First-principles data

## Cd2PI(11-20) slab (space group P3m1), 6.5 Å thick film
PBE results
conduction band minimum below the vacuum level: 3.81 eV

## LiOH (space group P4/nmm), sheet, 2 layers
PBEsol+D3(BJ) results
conduction band minimum below the vacuum level: 1.01 eV